Computed values

compound & space group & system & method & result \\
\hline
CaMgSi (calcium magnesium silicide) & Pnma & - & r2SCAN+rVV10 & enthalpy of formation -0.51 eV per atom \\
Mg(OH)2 (magnesium hydroxide) & Fdd2 & - & r2SCAN+D3 & theoretical E_gap 6.02 eV \\
HfTiO4 (hafnium titanate) & I4_1/a & - & DD-r2SCANH with spin-orbit coupling & offset of the lowest direct gap above the band gap computed with DD-r²SCANH 0.16 eV \\
Ca3Li & R-3m & - & r2SCAN+rVV10 & cell volume per atom 37.8 Å3/atom \\
Mo2FeMgO8 & C2/m & - & r2SCAN+U & enthalpy of formation -2.12 eV per atom \\
PtGdGe & P-6m2 & - & r2SCAN & cell volume per atom 20.3 Å3/atom \\
Bi3O4Cl & C2/c & - & PBE & enthalpy of formation -1.23 eV per atom \\
ZnRbAs & P6_3/mmc & temperature: 300, doping: 20 & a constant relaxation time in r2SCAN with spin-orbit coupling & Seebeck coefficient at 300 K and an electron concentration of 10²⁰ cm⁻³ in the constant relaxation time approximation -46 μV/K; S (p-type, 10²⁰ cm⁻³, 300 K, constant τ) 96 μV/K \\
TaCsSe3 & P6_3mc & - & r2SCAN & cell volume per atom 31.6 Å3/atom \\
IrIn4 & Cmmm & - & r2SCAN & enthalpy of formation -0.12 eV per atom \\
MnLi2F4 & I4/mmm & - & PBE & density 3.05 g/cc; ΔE vs. competing phases 66 meV atom⁻¹; cohesion energy 4.30 eV per atom \\
Y2ZrC2Cl2 & R-3m & - & PBE & enthalpy of formation -1.30 eV per atom \\